DFT results

Formula  Symmetry  Functional  Distance to the next valence band [eV]
C10H12N2O4S  P-1, no. 2  r²SCAN+rVV10  0.11
Na2Li2PbO4  C2/m, no. 12  r²SCAN  0.00
C17H17ClN2O  P-1, no. 2  r²SCAN+rVV10  0.00
CaZnCl4  I4_1/a, no. 88  r²SCAN  0.00
Ca2GeSe4  Ama2, no. 40  r²SCAN+rVV10  0.00
RbNa3S2  C2/m, no. 12  r²SCAN+rVV10  0.00
BaSiN2  Pnma, no. 62  r²SCAN  0.00
SrHgI2  R-3m, no. 166  r²SCAN+rVV10  1.03